First-principles data

According to r2SCAN+rVV10, BBO (Pbcn, orthorhombic) has a ΔE_f of -2.92 eV/atom.
According to r2SCAN, SrCdSi (P63/mmc, hexagonal) has a net magnetization of 0.00 μB/atom.
At the r2SCAN+U level, MnSbF8 (C2) shows a net magnetization of 0.00 μB/atom.
According to r2SCAN+U, Cs2VF5 (P4/mmm) has a volume per atom of 21.8 A^3/atom.
According to an independent-particle absorption spectrum (r2SCAN, shifted to HSE06's gap), K4BeP2 (R-3m, rhombohedral) (gap: HSE06, wavelength: 589, thickness: 500) has a calculated absorption onset offset E_onset − E_g of 0.76 eV, a refractive index at 589 nm of 2.37 and a Δn(589 nm) of 0.497.
At the r2SCAN level, LiCdF3 (R3c, rhombohedral) shows a volume per atom of 11.5 A^3/atom.
According to r2SCAN+rVV10, MgAuScS3 (R3m, rhombohedral) has a calculated density of 4.75 g cm⁻³, an energy relative to the most stable decomposition products of 65 meV per atom and a cohesion energy of 4.62 eV/atom.
At the HSE06 level, LiLu2SbO6 (P1, triclinic) shows a calculated lowest direct bandgap of 5.36 eV, a calculated density of 7.30 g cm⁻³ and an energy relative to the most stable decomposition products of 33 meV per atom.
According to r2SCAN+U, CdMnO2 (R-3m, rhombohedral) has a net magnetization of 0.00 μB/atom.
According to r2SCAN+U, NaFePO5 (P-1, triclinic) has a maximum local moment m_max of 3.93 μ_B, a net magnetization of 0.00 T and an energy by which FM order is favored over the best competing order of -140 meV per magnetic atom.
At the r2SCAN level, Sc2Hf5O13 (P1, triclinic) shows a calculated density of 8.77 g cm⁻³, an energy relative to the most stable decomposition products of 48 meV per atom and a cohesion energy of 7.61 eV/atom.
At the r2SCAN+U+rVV10 level, LaMnO3 (Pnma) shows a calculated density of 6.69 g cm⁻³, an energy relative to the most stable decomposition products of -36 meV per atom and a total density of states (TDOS) at E_F of 0.09 per eV per atom. In the lab, it shows a density of 6.57 g/cm³.